HfY2SiO7 in Cm by DFT-PBE => conduction-band effective mass 0.50 mₑ